DFT results

Li4Pt4BeB in P4/m was studied in phonons alone in r²SCAN, at 300 K (remark: relaxed again into space group P4/m), where its mean free path of electrons at 300 K in r2SCAN equals 35.8 nm. Within phonons alone in r²SCAN, at 300 K, Ti6H in P-31m is found to have a mean free path of electrons at 300 K in r2SCAN of 1.2 nm. L12 NaPb3 was studied in phonons alone in r²SCAN, at 300 K, where its mean free path of electrons at 300 K in r2SCAN equals 3.8 nm. Within phonons alone in r²SCAN, at 300 K, Ti2SbP in P6_3/mmc is found to have a mean free path of electrons at 300 K in r2SCAN of 11.9 nm. Within phonons alone in r²SCAN, at 300 K, Ti2TcRh in Fm-3m is found to have a mean free path of electrons at 300 K in r2SCAN of 27.2 nm. CaPtH2 in P4/mmm was studied in phonons alone in r²SCAN, at 300 K, where its mean free path of electrons at 300 K in r2SCAN equals 15.0 nm. Within phonons alone in r²SCAN, at 300 K, LiNi2Sn3 in P-6m2 is found to have a mean free path of electrons at 300 K in r2SCAN of 11.4 nm. TiBeC in P-6m2 was studied in phonons alone in r²SCAN, at 300 K, where its mean free path of electrons at 300 K in r2SCAN equals 49.6 nm. ZrTaNi6 in P-6m2 was studied in phonons alone in r²SCAN, at 300 K, where its mean free path of electrons at 300 K in r2SCAN equals 11.6 nm. Within phonons alone in r²SCAN, at 300 K, Th2Sb2AsS in Pmma is found to have a mean free path of electrons at 300 K in r2SCAN of 14.2 nm. Within phonons alone in r²SCAN, at 300 K, YRh3C in Pm-3m is found to have a mean free path of electrons at 300 K in r2SCAN of 46.6 nm. Within phonons alone in r²SCAN, at 300 K, ScRhPd2H2 in I4/mmm is found to have a mean free path of electrons at 300 K in r2SCAN of 16.7 nm.